Calculated properties

Compound; Space group; Functional; Formation energy [eV atom⁻¹]; experiment
lithium bismuthate; R3̄, No. 148; DFT-HSE06; -1.13; -
ZnAlPSe; Pmn2₁, No. 31; r2SCAN+rVV10; -0.77; -
Mg₈Ni₁₅PdO₂₄; Cmm2, No. 35; r2SCAN+U; -1.79; -
MgZnO₂; P4/nmm, No. 129; DFT-r2SCAN; -2.24; -
TiZn₂Al; P4/mmm, No. 123; DFT-r2SCAN; -0.36; -
Al₃W₄N₈; P6₃/mmc, No. 194; DFT-r2SCAN; -0.87; -
CoNi₂Ga₃; P3̄m1, No. 164; DFT-r2SCAN; -0.30; -
H₂SiCO; Pnma, No. 62; r2SCAN+rVV10; -1.07; -
Li2SrAl2O2N2; P42/m; DFT-r2SCAN; -2.04; -
Mg₃Ag₅; P2/m, No. 10; DFT-r2SCAN; -0.15; -
NaCu₄Rh₈O₁₆; P6̄m2, No. 187; DFT-r2SCAN; -0.88; -
In₂Ti₅O₁₂; C2/m, No. 12; DFT-r2SCAN; -2.89; -
Cu₇O₄; R3̄m, No. 166; DFT-r2SCAN; -0.47; -
TiV₂MoO₁₀; P2₁, No. 4; r2SCANh; -2.54; -
W₄O₁₁; P2/c, No. 13; DFT-r2SCAN; -2.20; W4O11 (phase not stated): formation enthalpy = -741 kcal/mol (298 K)
Ba₈Pd₈O₂₃; P1̄, No. 2; DFT-r2SCAN; -1.65; -
CsTaWN₄; P3̄, No. 147; r2SCAN+rVV10; -0.88; -
TiV₉O₂₅; P1̄, No. 2; DFT-HSE06; -2.35; -
rutile chromium dioxide; -; DFT-PBEsol; -1.97; formation enthalpy = -598 kJ/mol, or -2.066 eV/atom (298 K)
In₈Ga₆AlMoF₃₂; P1̄, No. 2; DFT-r2SCAN; -2.60; -
α-arsenic telluride; C2/m, No. 12; r2SCAN+rVV10; -0.01; formation enthalpy = -38 kJ/mol
NaLiLa₄Co₂O₁₂; R3̄, No. 148; DFT-r2SCAN; -2.53; -
Tl₁₃Sb₅O₂; P2/c, No. 13; r2SCAN+rVV10; -0.21; -
Rh₃Pt₄As₈P₆; P2₁/c, No. 14; DFT-r2SCAN; -0.63; -